Simulation summary

Within PBE0-D3(BJ)//ωB97X-D3(BJ), the gas-phase reaction MoOF4 + SiF(OH)(OSiH3)2 → Mo(OSiF(OSiH3)2)(OH)F4 (second reactant: a molecular model of a silanol beside a fluoride; surface modeled: silica) (remark: not checked against measurements) is found to have a ΔH‡ (298 K, singlet path, vs. separated reactants) of 79.5 kJ/mol.
P substituting for O (PO) in indium gallium zinc oxide (P2/m, monoclinic) (Ga and Zn ordered in rows, charge -1, Cs symmetry, atom: the defect's P, with 1 Zn and 3 In as neighbours) was studied in r2SCAN (remark: the structure may be metastable in r2SCAN), where its ωE (stiffest axis, all other atoms clamped) equals 494 cm⁻¹, its single-atom vibrational frequency along the axis of intermediate stiffness with all other atoms frozen equals 350 cm⁻¹ and its Einstein wavenumber along the softest principal axis (all other atoms fixed) equals 334 cm⁻¹.
Within rev-vdW-DF2, SiH₃ adsorbed on the Si-terminated C54-TiSi₂(111) surface precovered with 17.6 Si atoms/nm² (slab cell with a surface area of 1.36 nm²) (remark: the surface itself rearranges; the layer rearranges into a lower form than its reference; the layer has a lower arrangement that the search missed; the search may have missed a lower arrangement of the layer) is found to have a shortest bond between an Si atom of the adsorbate and an Si atom of the surface of 2.35 Å and a d(Si–H) in the adsorbate of 1.50 Å.
Within r2SCAN-D4/SMD//B3LYP-D4, the aqueous cleavage of the Si-O bond of Si(OSiH3)3-OH (a cluster model of SiO2) by OH⁻ (1 M etchant, 3 more waters treated explicitly, associative channel) (remark: this method missed its lab check) is found to have a largest free energy barrier at 25 °C measured from the reactants or any preceding minimum of 67.8 kJ/mol and a log10 of the Eyring rate constant per bond (s⁻¹) at 25 °C and 1 M etchant of 0.9.
Within scalar-relativistic r2SCAN, the isolated neutral Ar–Ar diatomic system (lowest-energy state found, separate α and β spatial orbitals) is found to have a ⟨S²⟩ value at R = 0.45 Å of 2.00, a ⟨S²⟩ value at R = 0.5 Å of 2.00, a ⟨S²⟩ value at R = 0.6 Å of 2.01, a ⟨S²⟩ value at R = 0.7 Å of 2.40, a ⟨S²⟩ value at R = 0.8 Å of 2.00 and a ⟨S²⟩ value at R = 0.9 Å of 2.00.
Within r2SCAN, Ti at the Σ11 (113)[11̄0] symmetric tilt grain boundary of fcc Rh (substitutional at a Rh site 2.3 Å from the GB plane, one solute per 0.84 nm²) (remark: this method missed its lab check) is found to have a segregation energy relative to a substitutional site in bulk Rh (negative = favorable segregation) of 0.03 eV.
Se on As's site in cubic BAs (F-43m) (charge +1) was studied in HSE06, where its on-site IFC of Se (isotropic) equals 17.2 eV/Å².
the elementary step SiH₃N(C(CH₃)(NCH₃))(CH₃)* → SiH₂N(C(CH₃)(NCH₃))(CH₃)* + H* on CsCl-structured RuSi(110) with mixed Ru/Si termination was studied in rev-vdW-DF2 (remark: this method missed its lab check; it probably has a faster way to split; no saddle was found on the path), where its forward barrier on the proposed reaction coordinate, measured from the adsorbed reactant equals 0.34 eV and its apparent activation energy along the proposed path, relative to the reactant in the gas phase equals -1.95 eV.
Within r2SCAN+rVV10 with PBEsol's Born charges and ε∞, perovskite CaTiO3 with 5 Hf for Ti in 8 formula units (one quasi-random cell, stress-free, space group P1, pseudocubic axes a ≤ b ≤ c, single domain at 0 K and fixed strain) (remark: this method missed its lab check; the cell is polar, so this may be a frozen ferroelectric's response; r2SCAN+rVV10 overestimates undoped CaTiO3's permittivity) is found to have a lowest principal value of the static dielectric constant κ of 31.2, a middle eigenvalue of ε_static of 36.8 and a largest principal zero-frequency dielectric constant of 41.7.
The reaction N-H* + AlMe3 → N-AlMe2* + CH4 (first ligand exchange) on α-cristobalite SiO2(101) with 4.9 NH2 per nm² (1.63 nm² cell) was studied in HSE06-D3(BJ)//r2SCAN+rVV10 (remark: not checked against measurements; the surface is metastable, as it has a lower form), where its reactant adsorption energy (negative if bound) equals -1.57 eV, its reaction energy from separated reactants to separated products equals -1.50 eV, its E_rxn at the preferred site among those considered (non-interacting reactants to non-interacting products) equals -2.11 eV, its reaction energy ΔEr before product desorption, referenced to the separated reactants equals -1.72 eV and its energy required to desorb the gaseous product equals 0.22 eV.
Within PBE0-D3(BJ)//ωB97X-D3(BJ), the reactant complex of the gas-phase protolysis Si(CH3)3(N(CH3)2) + HCOOH → Si(CH3)3(OCHO) + HN(CH3)2 (singlet) (remark: not checked against measurements) is found to have a H_rel (298 K, separated reactants as zero) of -52.4 kJ/mol.
Within PBEsol on r2SCAN geometries, the (111) intrinsic stacking fault in aluminium phosphide (F4̄3m, cubic) is found to have a fault energy per unit area of 11.4 mJ/m².
SiH₃SiHSiH₃ on Si-terminated hexagonal MoSi₂(101̄1) was studied in rev-vdW-DF2 (remark: some starts fell apart, so it may be short-lived), where its shortest bond between an Si atom of the adsorbate and an Si atom of the surface equals 2.33 Å, its minimum adsorbate–surface Si–Mo distance equals 2.82 Å, its minimum adsorbate–surface H–Mo distance equals 1.88 Å, its longest Si-H bond length in the adsorbate equals 1.63 Å and its longest Si-Si bond length in the adsorbate equals 2.36 Å.
Within ωB97M-V/SMD//B3LYP-D4, the third transition state in the aqueous cleavage of the Si-O bond of SiF3-OB(OH)3⁻ (a cluster model of borosilicate glass) by HF with H3O⁺ (3 further explicit waters, etchant at 1 mol/L, its parts already together, associative path; at this point: Si-O forms) is found to have a Wiberg index of the scissile Si–O bond to the leaving group of 0.54, an intrinsic atomic orbital partial charge on the central silicon atom of 2.06 e, an IAO partial charge of the leaving oxygen atom of -0.73 e and a WBI of the forming Si–O bond of 0.04.
Within LDA on r2SCAN+rVV10 geometries, a TaN(110)/FE-Hf₀.₅Zr₀.₅O₂(001) (Pca2_1)/TaN(110) junction at zero bias (short circuit) (abrupt monodomain MFM stack, ordered alloy of 8 cation layers, rs-TaN strained to the ferroelectric's lattice, P with respect to cubic fluorite) (remark: the same calculation in r2SCAN+rVV10 missed its lab check; includes any change in the interface's bonding) is found to have an n-type SBH difference between polarization states (away from minus toward the electrode) of 0.61 eV.
Within ωB97M-V/SMD//B3LYP-D4 with no outer waters, the [NbO(O₂)₂(OH)]²⁻ anion in water (roughly pentagonal pyramidal, singlet, ligand bound by 4 O; ligand, in any protonation state: peroxide) is found to have a highest occupied molecular orbital (HOMO) energy of -8.680 eV, a lowest unoccupied molecular orbital (LUMO) energy (state may be diffuse) of 1.044 eV, a solvation free energy (continuum model) of -897.0 kJ/mol and a dipole moment about the center of mass of 2.89 D.
the CH₃NC(CH₃)O* + O* → CH₃C(O)NCH₂* + OH* step on the (101̄5) surface of Ru was studied in harmonic transition-state theory on rev-vdW-DF2 (remark: this method missed its lab check on barriers), where its log10 of the site-normalized forward rate constant in s⁻¹ at unit coverages, 200 °C equals -4.6, its log10 of the site-normalized forward rate constant in s⁻¹ at unit coverages, 300 °C equals -1.7, its log10 of the site-normalized forward rate constant in s⁻¹ at unit coverages, 400 °C equals 0.4 and its log10 of the reverse rate constant in s⁻¹ at 300 °C, per site at unit coverages equals 1.0.
Within LAK on r2SCAN geometries, an O atom (neighbours Zn at 1.90 Å (which has 3 O), Zn at 2.08 Å (4 O), Zn at 2.14 Å (4 O), In at 2.21 Å (5 O); 2.59 Å from the defect) at an O vacancy holding two H (charge +1; as two H on metals; the missing O was bonded to 2 In and 2 Zn; nearest metals Zn at 1.8 Å, Zn at 2.4 Å, In at 2.5 Å, In at 2.6 Å and Zn at 2.7 Å) in amorphous In-Zn-O with In:Zn = 1:3 (remark: a learned potential made the glass; the structure isn't a minimum in HSE06; this form is never the stable one in HSE06) is found to have a ¹⁷O Fermi contact term of -12.9 MHz, a smallest-magnitude ¹⁷O A-tensor principal component of 0.1 MHz, a ¹⁷O HFC tensor principal value of intermediate magnitude of -0.4 MHz and a largest-magnitude principal value of the ¹⁷O hyperfine tensor of -38.5 MHz.
dissociative electron capture by gaseous C₂H₃Cl to give C₂H₃ + Cl⁻ (parent molecule: chloroethylene) was studied in PBE0-D3(BJ)//ωB97X-D3(BJ) (remark: not checked against measurements), where its 0 K thermochemical threshold energy equals 0.51 eV.
self-trapped holes (a peroxide at charge +2) in amorphous Ga-Zn oxide (Ga:Zn = 1:2) (charge +2, as a peroxide ion, with O bonded to Ga at 1.93 Å, Zn at 2.13 Å, Zn at 2.29 Å, and O bonded to Zn at 1.97 Å, Zn at 2.15 Å, Zn at 2.37 Å) was studied in r2SCAN (remark: a learned potential made the glass; the holes would rather be in the valence band), where its d(O–O) equals 1.519 Å, its largest harmonic vibrational wavenumber with only the defect atoms free to move equals 802 cm⁻¹ and its mean q_Bader of that O equals -0.71 e.
the reaction Al(CH3)2(Cp)* → Al(CH3)2* + (Cp)* on Al-terminated RuAl(100) was studied in r2SCAN+rVV10//rev-vdW-DF2 (remark: the same calculation in rev-vdW-DF2 missed its lab check), where its Ea from the adsorbed reactant equals 0.16 eV and its apparent activation barrier, referenced to the gas-phase reactant equals -1.43 eV.
the decomposition of surface-bound MoOCl₄ to surface-bound MoCl₄ and O on Mo(110) with 10.7 coadsorbed H atoms per nm² (slab cell with a surface area of 1.12 nm²) was studied in harmonic transition-state theory on rev-vdW-DF2 (remark: this method missed its lab check on clean surfaces' barriers; the layer rearranges into a higher form than its reference, and a lower one may exist; no saddle, as the path falls straight to the products; may be too fast, as any rise to the separated fragments isn't counted), where its log10 γ (reaction probability per gas-phase collision with the surface, no blocking by the layer, 300 °C) equals 0.0.
The removal of one surface atom as IrF(g) on initially bare Ir(111), after adsorbing 3.9 F per nm² (0.76 nm² cell) was studied in rev-vdW-DF2//r2SCAN+rVV10 (remark: not checked against measurements; an upper bound), where its ΔE_removal at the most favorable site found, with any ligands drawn from the surface equals 8.16 eV.
Within scalar-relativistic ωB97M-V, the Fe + Mo system (two neutral atoms in free space) (lowest potential curve found, separated-atom asymptote set to zero) (remark: not checked against measurements) is found to have a V(r = 1.2 Å) of 32.64 eV, a V(r = 1.3 Å) of 17.99 eV, a V(r = 1.4 Å) of 9.580 eV, a V(r = 1.5 Å) of 5.009 eV, a V(r = 1.6 Å) of 2.739 eV and a V(r = 1.8 Å) of 1.142 eV.
Within r2SCAN+rVV10, the reaction Si-H* + PH2(tBu) → Si-PH(tBu)* + H2 (PH2(tBu) = (tert-butyl)phosphine) on Si(100)-(2×1):H with one H per dimer atom (in-plane cell area 1.18 nm²) is found to have a H-H separation at the saddle point (bond formed in the reaction) of 1.30 Å, a P–Si separation at the saddle point for the bond that forms of 2.31 Å, a Si–H separation at the saddle point for the bond that breaks of 1.87 Å, a P–H separation at the saddle point for the bond that breaks of 1.51 Å and a lower bound on the magnitude of the imaginary vibrational frequency at the transition state of 1228 cm⁻¹.
Within B2GP-PLYP-D3(BJ)//ωB97X-D3(BJ), the gas-phase dissociative electron attachment e⁻ + Ta(NtBu)(NMe2) → Ta(NtBu) + NMe2⁻ (remark: not checked against measurements) is found to have a 0 K thermochemical threshold energy of 3.39 eV.
Within r2SCAN+rVV10, a slab model of the orthorhombic Pca21 ZrO₂ (001) surface (free-standing, 6 cation layers) (titanium substituted for zirconium in the surface cation layer on the positive polar side, 1 per 53 Å² (1×2) cell, each cell with 2 OH⁻ added on the positive side and 2 H⁺ on the negative, polar axis along c) (remark: not checked against measurements) is found to have an average effective coordination number of Ti of 4.2, an average length of the bonds formed by titanium of 1.868 Å, an average q_Bader(Ti) of 2.25 e and an avg. bond-vector change (far from dopants) of 0.00 Å.
Within PBE0-D3(BJ) on r2SCAN+rVV10 geometries, one He atom in Ta₂O₅ (amorphous) (most favorable site in one cell, center to nearest glass atom 2.79 Å before insertion, shortest contact after insertion 2.80 Å for He–O) (remark: not checked against measurements; a learned potential made the glass) is found to have a dissolution energy (referenced to the free gas, negative if favorable) of -0.03 eV.
Within r2SCAN, substitutional W on an Ga site with added H near the amorphous SiO₂/amorphous InGaZnO₄ interface (2.7 Å into the a-InGaZnO₄ from interface 1) (remark: one site in one model; includes a wider rearrangement of the stack; an unsure charge correction; the passivant doesn't stay bonded at the defect; its depth differs with its charge; not checked against measurements) is found to have a reaction energy for defect passivation using H₂ molecules as source or sink of atoms, Fermi level at the middle of the amorphous InGaZnO₄ band gap (exothermic negative) of -1.39 eV.
Within r2SCAN-D4//ωB97X-D3(BJ), the gas-phase dissociative electron attachment e⁻ + Zn(allyl)Cl → ZnCl⁻ + allyl (remark: not checked against measurements) is found to have a 0 K thermochemical threshold energy of 0.19 eV.
the gas-phase dissociative electron attachment e⁻ + AlMe(SH) → Al(SH)⁻ + CH3 was studied in CCSD(T)//ωB97X-D3(BJ) (remark: not checked against measurements), where its 0 K thermochemical threshold energy equals 1.35 eV.
the reaction of SiF₃(OGe(OH)₃) with H₂O in water to yield SiF₃(OH) and Ge(OH)₄ (1 mol dm⁻³ in pure water, undissociated forms, no explicit solvent) was studied in DLPNO-CCSD(T)/CBS//B3LYP-D4 plus ωB97M-V/SMD solvation (remark: checked against only a few measurements), where its change in Gibbs energy on reaction at 25 °C equals -3.6 kJ/mol.